DFT results

crystal  symmetry  case  method  remark  result
hafnium oxide (HfO$_{2}$)  Pca2$_{1}$, orthorhombic  pair made of the O self-interstitial and the O self-interstitial, charge -4, at a 3-fold site of O, C1 symmetry, local vibrational mode: the only one found about its light atoms  PBEsol at r2SCAN's lattice  its lab check passed, but had no case like this; may lie within the host's longitudinal optical band  ω$_{harm}$ 799 1/cm
gas-phase ligand exchange Cu(P(CH3)3)Cp + AlCl3 → Cu(P(CH3)3)Cl + AlCpCl2  -  -  collision-limit rate theory on r2SCAN-D4//ωB97X-D3(BJ)  not checked against measurements; no saddle was found, and the real rate may be far lower; the pair may be trapped as a complex  log10 k$_{∞}$ at 100 °C (upper limit, k$_{∞}$ in cm³ molecule⁻¹ s⁻¹) -10.6; log10 k$_{∞}$ at 200 °C (upper limit, k$_{∞}$ in cm³ molecule⁻¹ s⁻¹) -10.3; log10 k$_{∞}$ at 300 °C (upper limit, k$_{∞}$ in cm³ molecule⁻¹ s⁻¹) -10.1; log10 k$_{∞}$ at 400 °C (upper limit, k$_{∞}$ in cm³ molecule⁻¹ s⁻¹) -10.0
orthorhombic antipolar Hf$_{0.75}$Zr$_{0.25}$O$_{2}$ (space group No. 61, Pbca) containing titanium on 3.12% of its cation sites  -  fully relaxed Hf$_{23}$Zr$_{8}$TiO$_{64}$ supercell, one special quasi-random structure  HSE06 on r2SCAN+rVV10 geometries  not checked against measurements  ΔE$_{HOMO}$ relative to the polar Pca2_1 phase, aligned at the anions -0.12 eV; anion-aligned conduction band edge, with the polar Pca21 phase's conduction band edge as zero -0.03 eV
Al$_{3}$Ru$_{2}$  I4/mmm, tetragonal  He diffusing interstitially, rate-limiting transition state for 3D diffusion, He with 2 Ru and 2 Al neighbors  r²SCAN  -  minimum He-Ru distance 1.75 angstrom; minimum He-Al distance 2.04 angstrom; distance from He to the nearest ideal Ru lattice site 1.60 angstrom; He hop length 1.51 angstrom
Cl on N's site beside Cl on N's site in free-standing monolayer h-BN  -  -  dielectric-dependent range-separated hybrid r2SCAN  such values missed their lab check  trap level E$_{t}$ − E$_{v}$ (0/+) 1.18 eV; position of the +1/0 defect transition level relative to E$_{vac}$ -6.66 eV
amorphous In-Ga-Zn oxide (In:Ga:Zn = 1:1:4)  -  In atom (bonded to 6 O and 1 H; to 6 O without the defect; 1.97 Å from the defect) at interstitial H (charge -1; as H on metal; nearest metals Zn at 1.7 Å, In at 2.0 Å, Zn at 2.8 Å, In at 3.3 Å and Zn at 3.4 Å)  r²SCAN  such values missed their lab check, which had only other elements; a learned potential made the glass; usually not the lowest form at this charge  ¹¹⁵In C_Q 158 MHz; η (EFG) 0.64
Ge(111) terminated with one Br per outermost Ge atom  -  etch step (*Ge)3GeBr + H2O(g) → (*Ge)3Ge(OH) + HBr(g) (H2O replacing Br), in-plane supercell area: 1.25 nm2  r2SCAN+rVV10  -  germanium-oxygen distance in the transition-state geometry, for the bond that forms 1.89 angstrom; bromine-hydrogen distance in the transition-state geometry, for the bond that forms 1.78 angstrom; oxygen-hydrogen distance in the transition-state geometry, for the bond that breaks 1.08 angstrom; germanium-bromine distance in the transition-state geometry, for the bond that breaks 3.31 angstrom; lower-bound estimate of the imaginary harmonic frequency at the transition state 34 1/cm
gas-phase protolysis Mo(N(CH3)2)4 + (CH3)2NNH2 → Mo(CH3N(CH3)NH)(N(CH3)2)3 + HN(CH3)2  -  -  ωB97X-D3(BJ)  -  length of the newly formed Mo–N bond in the first product 2.00 angstrom; MBO(Mo–N) for the new bond in the first product 1.16; Hirshfeld charge q(Mo) in the first product 0.61 e; H-N distance (new bond, second product) 1.01 angstrom; H–N Mayer bond order in the second product (new bond) 0.98